Formula & Symmetry & System & Functional & Median free path of the heat carriers [nm] & Median v_g of heat-carrying phonons [km/s] & Median τ_ph (heat carriers) [ps] \\
\hline
ordered Ba0.25Sr0.75Te & Pm-3m & at 600 K & r2SCAN+rVV10 & 15 & 1.7 & 7.5 \\